Calculated properties

According to GGA-PBEsol, Ba4PPt (space group P2/m, No. 10) has a V/N of 45.6 Å^3/atom. At the r²SCAN level, ordered Sn0.25Si0.25Ge0.5 (space group P3m1, No. 156) shows a V/N of 24.9 Å^3/atom. According to MACE-MPA-0 (machine-learned potential), La2MgY (space group P4mm, No. 99) ((001) biaxial strain, ε = -1.6%) has a V/N of 32.4 Å^3/atom. According to LDA, Ag4CaZn (space group F-43m, No. 216) has a V/N of 18.5 Å^3/atom. At the GGA-PBEsol level, CoNi4Zr (space group F-43m, No. 216) (under an applied pressure of 2.5 GPa) shows a V/N of 12.0 Å^3/atom. According to vdW-DF, full-Heusler NbFe2Al (space group Fm-3m) (-1% biaxial strain in the (110) plane) has a V/N of 13.2 Å^3/atom. According to HSE06, ordered BiOCl0.5Br0.5 (space group P4mm, No. 99) (remark: doubtful: it relaxed to a cell whose proportions differ from the given one's by over 8%) has a V/N of 21.3 Å^3/atom. According to AM05, ordered Mg0.5Hg0.5Si0.5Ge0.5As2 (space group I-4, No. 82) has a V/N of 24.4 Å^3/atom. According to r2SCAN+D3(BJ)-ATM+SOC, Hg4MgSe4Te2Zn (space group Cm, No. 8) has a V/N of 29.0 Å^3/atom. According to HSE06, AlAuS3Sr (space group Cmcm, No. 63) has a V/N of 22.0 Å^3/atom. According to PET-MAD-S 1.6 (machine-learned potential), perovskite AlCTi3 has a V/N of 14.5 Å^3/atom. According to r²SCAN, Ca2GeN4Zr (space group P2/m, No. 10) (under an applied pressure of 4 GPa) has a V/N of 12.2 Å^3/atom.